PBE+D3 gives a sheet of In3GaS4 (-1% biaxial strain in its plane) (remark: doubtful) an ionization energy of 6.41 eV.
HSE predicts that a freestanding sheet of gallium telluride has an ionization energy of 5.72 eV.
DFT-LDA predicts that a freestanding sheet of HfS3Se3W2 (biaxially strained in plane by +0.5%) (remark: doubtful) has an ionization energy of 5.83 eV.
HSE gives a freestanding sheet of arsenic (in-plane uniaxial ε = +3%, ⊥ shortest lattice translation, other dimensions kept constant) an ionization energy of 4.55 eV.
HSE predicts that a freestanding sheet of Cl2InTe2Y (remark: doubtful) has an ionization energy of 6.28 eV.
GGA-PBEsol gives a sheet of ZrPI (remark: doubtful) an ionization energy of 6.40 eV.
r²SCAN predicts that a freestanding sheet of HfS6SnZr (biaxially strained in plane by +1.2%) has an ionization energy of 7.07 eV.
r²SCAN predicts that a freestanding sheet of copper(II) chloride (biaxially strained in plane by +2%) has an ionization energy of 7.23 eV.
WC gives a sheet of Hf3S4Se2 (-0.75% biaxial strain in its plane) (remark: doubtful) an ionization energy of 5.84 eV.
GGA-PBE gives a freestanding sheet of cobalt(II) chloride (uniaxially strained by +4% along a shortest lattice vector, transverse dimensions unchanged) an ionization energy of 6.36 eV.
HSE predicts that a sheet of ZnH2O2 has an ionization energy of 5.12 eV.
GGA-PBEsol gives a freestanding sheet of ordered Sb2S1.5Se1.5 (biaxially strained in plane by +1%) (remark: doubtful) an ionization energy of 5.53 eV.
DFT-LDA gives a freestanding sheet of AgCrP2Se6 (uniaxially strained in-plane by +2.4%, normal to a shortest lattice vector) an ionization energy of 5.46 eV.
HSE gives a freestanding sheet of ordered W0.5Mo0.5S1.75Se0.25 (biaxially strained in plane by +1%) (remark: doubtful) an ionization energy of 6.03 eV.
HSE predicts that a freestanding sheet of BiSbSe3 (remark: doubtful) has an ionization energy of 5.95 eV.
r²SCAN predicts that a freestanding sheet of ordered Hf0.5Zr0.5Se2 (uniaxial strain ε_xx = +3%, x ∥ shortest lattice vector) has an ionization energy of 5.98 eV.
TPSS gives a freestanding sheet of GeSe6Sn2 (biaxially strained in plane by +6%) an ionization energy of 6.43 eV.
GGA-PBEsol predicts that a freestanding sheet of arsenic tritelluride (uniaxial strain ε_xx = +0.75%, x ∥ shortest lattice vector) has an ionization energy of 4.78 eV.
GGA-PBE gives a freestanding sheet of Hf2S8SnTi (uniaxially strained in-plane by +1.5%, normal to a shortest lattice vector) an ionization energy of 6.35 eV.
MS2 gives a freestanding sheet of lead(II) bromide (biaxially strained in plane by +1.2%) an ionization energy of 7.10 eV.
r²SCAN+rVV10 gives a freestanding sheet of BrFHf2N2 (remark: doubtful) an ionization energy of 6.76 eV.
GGA-PBEsol gives a sheet of WS2 (+2% uniaxial strain in its plane, at right angles to a shortest lattice vector, other dimensions held) an ionization energy of 5.75 eV.
GGA-PBEsol gives a sheet of SnPt4Se10 (+1% biaxial strain in its plane) an ionization energy of 5.48 eV.
DFT-LDA gives a freestanding sheet of ordered W0.5Mo0.5Te2 an ionization energy of 5.06 eV.
DFT-LDA predicts that a sheet of GeSb2Se2Te2 (-1% uniaxial strain in its plane, at right angles to a shortest lattice vector) (remark: doubtful) has an ionization energy of 4.54 eV.
DFT-LDA gives a freestanding sheet of BrGe2P an ionization energy of 5.73 eV.
r²SCAN+D4 predicts that a sheet of HAlO2 (+2.4% uniaxial strain in its plane, at right angles to a shortest lattice vector, other dimensions held) has an ionization energy of 6.15 eV.
GGA-PBEsol predicts that a freestanding sheet of zirconium disulfide (biaxially strained in plane by +2%) has an ionization energy of 6.51 eV.
GGA-PBE predicts that a sheet of Bi4Te3Se3 has an ionization energy of 5.65 eV.
HSE03 gives a sheet of TiPtS3Se (on the lattice of SnPtS3Se) (remark: doubtful) an ionization energy of 6.68 eV.
r²SCAN predicts that a freestanding sheet of AlGaIn4Se3Te3 (biaxially strained in plane by -1.5%) (remark: doubtful) has an ionization energy of 5.78 eV.
HSE predicts that a freestanding sheet of MoSeTe (remark: doubtful) has an ionization energy of 5.91 eV.